Simulation summary

| Compound | Space group | Case | Method | Result |
|---|---|---|---|---|
| trigonal ScIn3Se6 | P3m1 | - | r²SCAN+rVV10 | atomic volume 27 Å³/atom |
| tetragonal Be2SiSe4 | I-4 | - | AFQMC on cohesion (with the RPA's size correction) | AFQMC atomization energy per atom 3.95 eV/atom; correlation fraction of the cohesive energy (E_coh^corr/E_coh) 37 % |
| monoclinic Ba2Sb2Te5 | P2_1/c | - | DFT-r2SCAN | total magnetic moment per atom 0.0 μ_B/atom |
| MgAl2O4 | P4122 | no spin | DFT-HSE06 | calculated band gap 7.1 eV |